Calculations on HfTiC [F-43m] with r2SCAN meta-GGA yield a compression modulus of 145 GPa.
With r2SCAN+rVV10, we obtain for BaAuBi [P6_3/mmc, no. 194] a compression modulus of 47 GPa.
With r2SCAN meta-GGA, we obtain for Y(AsF6)(BF4)2 [P2_1/m, no. 11] a compression modulus of 45 GPa.
With r2SCAN+rVV10, we obtain for VO2F [P21/c] a compression modulus of 20 GPa.
With r2SCAN+D4, we obtain for LiBiO2(OH)2 [P1, no. 1] a compression modulus of 52 GPa.
Calculations on BaPdSi [P2_13, no. 198] with r2SCAN meta-GGA yield a compression modulus of 68 GPa.
Calculations on KCa2PdSbO6 [C2/c, no. 15] with r2SCAN+rVV10 yield a compression modulus of 78 GPa.
Calculations on BaAl2Si2O8 [P21/c] with r2SCAN meta-GGA yield a compression modulus of 73 GPa.
With r2SCAN meta-GGA, we obtain for RbThTi2O6 [Pm-3m] a compression modulus of 180 GPa.
With r2SCAN meta-GGA, we obtain for Ni4Ga3Si [R3, no. 146] a compression modulus of 174 GPa.
Calculations on Cs3TaTe4 [Pnma, no. 62] with r2SCAN+rVV10 yield a compression modulus of 13 GPa.
Calculations on FeAlN2 [P3m1] with r2SCAN meta-GGA yield a compression modulus of 191 GPa.
With r2SCAN meta-GGA, we obtain for CaAl3 [P2_1/m, no. 11] (non-spin-polarized) a compression modulus of 56 GPa.
Calculations on Zn9Ge8Ta2O30 [R3] with r2SCAN meta-GGA yield a compression modulus of 200 GPa.
With r2SCAN+rVV10, we obtain for RhIn13Bi13 [R3, no. 146] a compression modulus of 34 GPa.
With r2SCAN meta-GGA, we obtain for V3Ga2N [P4132] a compression modulus of 215 GPa.
With r2SCAN meta-GGA, we obtain for α-W2C [P-3m1] a compression modulus of 331 GPa.
Calculations on SrPt4P6 [C2/m, no. 12] with r2SCAN meta-GGA yield a compression modulus of 151 GPa.
Calculations on CuHfRuNb7O21 [P1, no. 1] with r2SCAN meta-GGA yield a compression modulus of 219 GPa.
Calculations on Re7CN2 [P3m1, no. 156] with r2SCAN meta-GGA yield a compression modulus of 416 GPa.
Calculations on RuSiTe [P2_1/c, no. 14] with r2SCAN+rVV10 yield a compression modulus of 123 GPa.
With r2SCAN meta-GGA, we obtain for RaSiC3 [P6/mmm] a compression modulus of 100 GPa.
With r2SCAN+rVV10, we obtain for Ta2O5 [I4/mmm, no. 139] a compression modulus of 86 GPa.
Calculations on Hf2ZrGeO8 [I-42m, no. 121] with r2SCAN meta-GGA yield a compression modulus of 224 GPa.
Calculations on ordered LiIn0.5Ga0.5SiTeSe3 [P1, no. 1] with r2SCAN+rVV10 yield a compression modulus of 30 GPa.
With r2SCAN meta-GGA, we obtain for VRu3Ir3 [P6_3/m, no. 176] a compression modulus of 343 GPa.
Calculations on CdSc7In8Te16 [C2/m, no. 12] with r2SCAN+rVV10 yield a compression modulus of 39 GPa.
With r2SCAN meta-GGA, we obtain for Zr2CN [Fd-3m, no. 227] a compression modulus of 248 GPa.
Calculations on Ba2CrS4 [I4/mmm, no. 139] with r2SCAN meta-GGA yield a compression modulus of 54 GPa.
With r2SCAN meta-GGA, we obtain for anti-Ruddlesden-Popper Sr4Sb2O [I4/mmm, no. 139] a compression modulus of 45 GPa.
Calculations on VMoAl3Si [Pc] with GGA-PBEsol yield a compression modulus of 153 GPa.
With r2SCAN+rVV10, we obtain for Li6Mg5Ni14Cu4Bi16 [R-3m, no. 166] a compression modulus of 64 GPa.